tetragonal (P42/nmc) HfO2 with Ba on 3.12% of the cation sites and compensating vacancies on 1.56% of the O sites (clamped to the polar phase's (111) plane at -2% biaxial strain, in its own lowest orientation, one quasi-random Hf31BaO63 cell) was studied in r²SCAN+rVV10 (remark: this method missed its lab check; the tetragonal cell is distorted, and is tetragonal only on average), where its one third of the trace of the static dielectric tensor at fixed strain equals 26.3, its static εzz at fixed strain, z along the film normal and the fourfold axis at about 55° to z equals 27.8, its minimum principal static dielectric constant (clamped, constant strain) equals 19.9, its intermediate principal component of the static permittivity tensor (clamped) equals 27.7 and its largest principal static εr at constant strain equals 31.1.
Within rev-vdW-DF2, sulfur incorporated at one Si lattice site 5.1 Å beneath the PtSi(011) surface (Si-terminated) (c > a > b cell setting) (remark: this method missed its lab check on pure metals) is found to have a substitutional formation energy E_f (μ_S from gaseous H2S minus H2, μ_Si from bulk solid Si) of 1.76 eV.
A Zn atom (bonded to 4 O and 1 H; to 5 O without the defect; 2.11 Å from the defect) at an O vacancy holding two H (charge +2; as one H on metal and a hydroxyl; the missing O was bonded to 2 Ga and 2 Zn; nearest metals Ga at 1.8 Å, Zn at 2.2 Å, Ga at 2.3 Å, Zn at 2.5 Å and Ga at 3.2 Å) in amorphous GaZnO_x (Ga/Zn = 5/1) was studied in LAK on r²SCAN geometries (remark: such values missed their lab check; a learned potential made the glass), where its ⁶⁷Zn NMR quadrupolar coupling parameter C_Q equals 12.7 MHz.
Within RPBE//r²SCAN+rVV10, a neutral In atom on Al's site in H-covered AlN(0001)-2×2 with N adatoms (periodic cell with a 1.00 nm² cross section) (remark: r2SCAN+rVV10 missed its lab check) is found to have a segregation energy from the fifth atomic layer to the top atomic layer (a covered site) (negative if favourable) of -0.73 eV, a segregation energy from the fifth atomic layer to the top atomic layer (a site that bears an adatom) (negative if favourable) of -1.05 eV and a segregation energy from the fifth atomic layer to the third atomic layer (negative if favourable) of -1.08 eV.
Within r²SCAN+rVV10 on rescaled PBEsol geometries, adsorbed O* on the (100) facet of Cu [Fm-3m] (unreconstructed vicinal (9 -1 1) surface, steps along [011], terrace width 11.4 Å, one O per 7.6 Å of step length, O at a step site, bound to 2 step-edge and 2 terrace Cu atoms) (remark: not checked against measurements; sensitive to the k-mesh) is found to have an energy relative to the most stable terrace site of 0.00 eV.
Within optB88-vdW//rev-vdW-DF2, the reaction AlHCl* → AlCl* + H* on Ni(111) (remark: the same calculation in rev-vdW-DF2 missed its lab check; the saddle is mainly another motion than the bond's breaking) is found to have an ETS − EIS, with the adsorbed reactant as initial state of 0.21 eV.
Within r²SCAN, an In atom (bonded to 5 O; 2.59 Å from the defect) at an O vacancy holding two H (charge +2; as one H on metal and a hydroxyl; the missing O was bonded to 2 In and 1 Ga; nearest metals Ga at 1.8 Å, In at 2.1 Å, In at 3.0 Å, Ga at 3.7 Å and Ga at 3.7 Å) in am-InGaZnO4 (remark: such values missed their lab check, which had only other elements; a learned potential made the glass) is found to have a ¹¹⁵In quadrupolar coupling constant C_Q of 248 MHz and a ηQ of 0.14.
the Ni–Ag pair (neutral atoms, isolated) (head-on impact, CM-frame energies, lowest electronic state obtained) was studied in scalar-relativistic LDA (remark: not checked against measurements), where its classical turning point at 1000 eV equals 0.609 Å and its classical turning point at 3000 eV equals 0.4382 Å.
The reaction O-H* + MoOCl4 → O-MoOCl3* + HCl on OH-terminated amorphous TiO2 (4.1 OH nm⁻²) (lateral cell area: 1.46 nm²) was studied in r²SCAN+rVV10 (remark: one patch of a glass that a learned potential made), where its dTS(H–Cl) of the bond formed in the reaction equals 1.54 Å, its dTS(Mo–O) of the bond formed in the reaction equals 1.90 Å, its dTS(O–H) of the bond cleaved in the reaction equals 1.24 Å, its dTS(Mo–Cl) of the bond cleaved in the reaction equals 2.75 Å, its lower bound on the imaginary frequency of the transition state equals 870 1/cm and its ZPE contribution to the energy of the transition state measured from the separated reactants equals -0.09 eV.
8-layer 3R-MoSe2 (AbA BcB CaC AbA BcB CaC AbA BcB) (stacking listed bottom to top, anions in uppercase) was studied in rev-vdW-DF2 (remark: not checked against measurements), where its vertical distance between the adjacent surface atomic planes of layers 1 and 2, counted from the bottom equals 3.151 Å, its vertical distance between the adjacent surface atomic planes of layers 2 and 3, counted from the bottom equals 3.154 Å, its vertical distance between the adjacent surface atomic planes of layers 3 and 4, counted from the bottom equals 3.155 Å, its vertical distance between the adjacent surface atomic planes of layers 4 and 5, counted from the bottom equals 3.155 Å, its vertical distance between the adjacent surface atomic planes of layers 5 and 6, counted from the bottom equals 3.155 Å and its vertical distance between the adjacent surface atomic planes of layers 6 and 7, counted from the bottom equals 3.153 Å.
Within r²SCAN-D4/SMD//B3LYP-D4, the oxidation of SiH(SiH3)2-SiH3 (a cluster analogue of silicon) at its Si-Si linkage by H2O2 plus HCl in aqueous media (one-step oxidation mechanism, with 3 additional explicit waters, etchant as a preformed complex at 1 M) (remark: this method missed its lab check; the change with temperature is unreliable) is found to have a log10(k_Eyring/s⁻¹) per bond at 80 °C with 1 mol/L pre-associated etchant of -2.2.
Within r²SCAN+rVV10, the etch step *Ga + *OH + HBr(g) → *Ga-Br + H2O(g) (HBr turning OH into H2O) on GaN(10-10), with one OH on each top Ga and one H on each top N (0.99 nm² cell) (remark: the saddle covers only a later part of the step) is found to have a change Δp in the outward component of the cell's electric dipole moment from the starting surface to the activated complex of -0.03 e Å.
Cu_3/W2N(001), tetragonal β-Mo2N prototype, unterminated (most favorable adsorption geometry found, cluster unreacted with the surface) was studied in r²SCAN+rVV10 (remark: this method missed its lab check; the slab's magnetism may be an artefact; the surface is metastable, as it has a lower form), where its E_f/atom, referenced to the bulk metal equals 0.25 eV and its Eb = (E_slab + n E_atom − E_cluster/slab)/n equals 3.89 eV.
the gas-phase dissociative ionization e⁻ + AlEt2Cl → AlEt2⁺ + Cl + 2 e⁻ was studied in PBE0-D3(BJ)//ωB97X-D3(BJ) (remark: not checked against measurements), where its 0 K thermochemical threshold energy equals 11.22 eV.
Ta-site Te at the energy barrier top for 1/2[1-11] shear on (110) in Ta [Im-3m] was studied in PBEsol on r²SCAN geometries (remark: not checked against measurements), where its E_seg at the site nearest the fault plane, negative for binding equals -0.322 eV.
Within transition-state theory on ωB97M-V//r²SCAN+rVV10, the reaction Mo(NMe2)3* + H2 → MoH(NMe2)2* + HNMe2 on OH-terminated a-SiO2 (4.1 groups/nm²) following O–H* + Mo[N(CH3)2]4(g) → O–Mo[N(CH3)2]3* + HN(CH3)2(g) (1.45 nm² surface unit cell, gas-phase pressure of 10 Pa) (remark: not checked against measurements; a structure isn't fully relaxed; one patch of a glass that a learned potential made; the adsorbed molecule has a nearly broken bond; the slab has a lower form) is found to have a kB T² d ln k/dT for the reaction from the adsorbed state at 250 °C of 0.77 eV and a log10 k_fwd (k_fwd in s⁻¹, adsorbed reactant) at 250 °C of 6.4.